We ran RPBE on Cu diffusion along the coincidence interface of Ru(0001) with Ta-terminated WC-type TaN(0001) (matched at 16:13 surface cells, rotated by 13.9°, TaN strained by 2.2% and 2.2%) (remark: the same calculation in r2SCAN missed its lab check; an idealized interface; metastable, as the host can rebuild around the defect) and found that its Cu–V pair migration energy along [2-1-10] (Ru sites) is 2.21 eV and its Cu–V pair migration energy along [01-10] (Ru sites) is 2.21 eV.